Ge(111) with one F on each top Ge atom, etch step Cl2(g) → Cl (on a further Ge) + Cl (on a further Ge), with the surface's Ge-Ge and Ge-Ge parted, and Ge-F formed (the first reaction of Cl2 near the Ge-Ge back bond of (*Ge)GeF3; once the site has reacted with 2 F2), cell area 1.25 nm² by transition-state theory on rev-vdW-DF2//r²SCAN+rVV10 (remark: r2SCAN+rVV10 missed its lab check on barriers; an adsorbed atom starts beneath the surface; another bond may react more easily) -> common logarithm of the reaction frequency per free site in s⁻¹ at 25 °C, gas supplied at 1 Torr -6.4, common logarithm of the reaction frequency per free site in s⁻¹ at 250 °C, gas supplied at 1 Torr -2.6, common logarithm of the reaction frequency per free site in s⁻¹ at 600 °C, gas supplied at 1 Torr -0.5, log10 of the kinetic constant in s⁻¹ for the adsorbed molecule passing over the barrier at 25 °C 1.5, log10 of the kinetic constant in s⁻¹ for the adsorbed molecule passing over the barrier at 250 °C 6.2
F-covered α-cristobalite SiO<sub>2</sub>(101), 4.9 F per nm², ligand transfer F* + CH3OH → OCH3* + HF, which hands OCH3 to a top Si atom (originally bonded to 3 O and 1 F), cell area 1.63 nm² by transition-state theory on ωB97M-V//r²SCAN+rVV10 with a CCSD(T) cluster correction (remark: r2SCAN+rVV10 missed its lab check on barriers) -> common logarithm of the reaction frequency per free site in s⁻¹ at 150 °C, gas supplied at 1 Torr -9.7, common logarithm of the reaction frequency per free site in s⁻¹ at 250 °C, gas supplied at 1 Torr -7.6, common logarithm of the reaction frequency per free site in s⁻¹ at 350 °C, gas supplied at 1 Torr -6.2, log10 of the kinetic constant in s⁻¹ for the adsorbed molecule passing over the barrier at 150 °C -3.6, log10 of the kinetic constant in s⁻¹ for the adsorbed molecule passing over the barrier at 250 °C -0.7, log10 of the kinetic constant in s⁻¹ for the adsorbed molecule passing over the barrier at 350 °C 1.3
H-covered AlN(000-1) surface, reaction AlCH3(g) + H* → AlH(CH3)* (insertion in a surface bond) at a surface N atom, H on three of every four top atoms, 1.00 nm² cell by transition-state theory on rev-vdW-DF2//r²SCAN+rVV10 (remark: not checked against measurements) -> log10 of the number of barrier crossings per second per free site from the gas at 1 Torr and 1600 °C 4.4, base-10 log of the elementary-step rate constant, in s⁻¹, from the adsorbed initial state at 1100 °C 10.6, base-10 log of the elementary-step rate constant, in s⁻¹, from the adsorbed initial state at 1350 °C 11.0, base-10 log of the elementary-step rate constant, in s⁻¹, from the adsorbed initial state at 1600 °C 11.3
Si(100)-(2×1), with one F on each dimer atom, etch step (*Si)2(*SiF)SiF + NF3(g) → (*Si)(*SiF)SiF2 + *Si(NF2) (NF3 breaking the Si-Si back bond), 1.18 nm² cell by transition-state theory on RPBE//r²SCAN+rVV10 (remark: r2SCAN+rVV10 missed its lab check on barriers; a lower path may exist; other bonds change too) -> decadic logarithm of the barrier-crossing frequency per vacant site in s⁻¹ from the gas at 1 Torr and 25 °C -11.2, decadic logarithm of the barrier-crossing frequency per vacant site in s⁻¹ from the gas at 1 Torr and 250 °C -5.3, decadic logarithm of the barrier-crossing frequency per vacant site in s⁻¹ from the gas at 1 Torr and 600 °C -2.0
β-Si<sub>3</sub>N<sub>4</sub>(0001) slab with 6.0 NH<sub>2</sub> and 6.0 NH surface sites per nm², reaction N-H* + SiH3Me → N-SiH2Me* + H2 (first ligand exchange), simulation cell of area 1.50 nm² by transition-state theory on HSE06-D3(BJ)//r²SCAN+rVV10 with a ωB97M-V cluster correction (remark: r2SCAN+rVV10 missed its lab check on barriers) -> log10 of the number of barrier crossings per second per free site from the gas at 1 Torr and 100 °C -13.7, log10 of the number of barrier crossings per second per free site from the gas at 1 Torr and 200 °C -10.4, log10 of the number of barrier crossings per second per free site from the gas at 1 Torr and 300 °C -8.2, log10 of the number of barrier crossings per second per free site from the gas at 1 Torr and 400 °C -6.7, base-10 log of the elementary-step rate constant, in s⁻¹, from the adsorbed initial state at 100 °C -8.0, base-10 log of the elementary-step rate constant, in s⁻¹, from the adsorbed initial state at 200 °C -4.0
4H-SiC(11-20) passivated with hydrogen except at the sites involved, reaction SiCl2(g) + CH3* → CH2(SiHCl2)* (insertion in a surface bond) at a surface Si atom, an adjacent carbon terminated by hydrogen, lateral cell area 1.07 nm² by transition-state theory on HSE06-D3(BJ)//r²SCAN+rVV10 with a ωB97M-V cluster correction (remark: not checked against measurements; a higher saddle may lie on the way) -> log10 of the number of barrier crossings per second per free site from the gas at 1 Torr and 1100 °C -4.7, log10 of the number of barrier crossings per second per free site from the gas at 1 Torr and 1350 °C -3.6, log10 of the number of barrier crossings per second per free site from the gas at 1 Torr and 1600 °C -2.7, base-10 log of the elementary-step rate constant, in s⁻¹, from the adsorbed initial state at 1100 °C 4.0, base-10 log of the elementary-step rate constant, in s⁻¹, from the adsorbed initial state at 1350 °C 5.4, base-10 log of the elementary-step rate constant, in s⁻¹, from the adsorbed initial state at 1600 °C 6.4
Si0.5Ge0.5(100)-(2×1), with one H on each dimer atom, etch step H2O2(g) → H2O (near the surface, with no covalent bond to it) + O (on its neighbour Si and a further Si), with the surface's Si-Si parted (the first reaction of H2O2 near the Ge-Si back bond of (*Si)2(*SiH)GeH), near the site: one Si atom starts bonded to Si at 2.35, Ge at 2.38, Ge at 2.40, Ge at 2.41 Å, 1.22 nm² cell by transition-state theory on RPBE//r²SCAN+rVV10 (remark: r2SCAN+rVV10 missed its lab check on barriers; another bond may react more easily; one random arrangement of the alloy) -> common logarithm of the reaction frequency per free site in s⁻¹ at 25 °C, gas supplied at 1 Torr -12.0, common logarithm of the reaction frequency per free site in s⁻¹ at 250 °C, gas supplied at 1 Torr -5.8, common logarithm of the reaction frequency per free site in s⁻¹ at 600 °C, gas supplied at 1 Torr -2.3
β-phase Ga<sub>2</sub>O<sub>3</sub>(010) surface after hydroxylation, with areal densities of 5.8 nm⁻² for terminal OH and 5.8 nm⁻² for bridging OH, reaction O-InMe(dmp)* + H2O → O-In(OH)(dmp)* + CH4 (co-reactant's ligand exchange; following O-H* + InMe2(dmp) → O-InMe(dmp)* + CH4; the grafted In is bonded to two OH of the surface; dmp = 3-dimethylaminopropyl), surface supercell of 1.37 nm² by transition-state theory on HSE06-D3(BJ)//r²SCAN+rVV10 (remark: r2SCAN+rVV10 missed its lab check on barriers; a higher saddle may lie on the way; the barrier may be largely the molecule's release from another site) -> log10 of the number of barrier crossings per second per free site from the gas at 1 Torr, 100 °C -8.1, log10 of the number of barrier crossings per second per free site from the gas at 1 Torr, 200 °C -6.2, log10 of the number of barrier crossings per second per free site from the gas at 1 Torr, 300 °C -4.9, log10 of the number of barrier crossings per second per free site from the gas at 1 Torr, 400 °C -4.0, log10[k(100 °C)/s⁻¹], starting from the adsorbed state -6.1, log10[k(200 °C)/s⁻¹], starting from the adsorbed state -2.3